Task: estimate the r2SCAN-D4/SMD//B3LYP-D4 with 12 explicit outer waters result for the aqueous equilibrium [Zn(C2H3O2)(H2O)5]⁺ + C2H3O2⁻ ⇌ [Zn(C2H3O2)2(H2O)4] + H2O (ligand, in any protonation state: acetate) (remark: the same calculation in ωB97M-V/SMD missed its lab check; the method's mean absolute error on like measurements is 1.9 log units).
Answer: decadic logarithm of the complexation constant at 25 °C 1.8

Task: estimate the PBEsol ΔSCF on r2SCAN+rVV10 geometries result for a C atom (in C3H8Si; bonded to 2 H and Si) of the adsorbed product of the step O-SiMe3* + H → O-SiMe2(CH2)* + H2 (earlier: SiMe3(NMe2) binds at O-H and loses NMe2 as HNMe2) on α-cristobalite SiO2(101) with 4.9 single silanols per nm² (coverage 0.61 per nm²) (remark: not checked against measurements; the product may have lower forms; less sure, as electrons probably drifted into a level that the hole pulls down; about the mean of a spin-split line).
Answer: XPS chemical shift of C 1s with respect to C bonded to 3 H and one Si in gaseous (dimethylamino)trimethylsilane 0.70 eV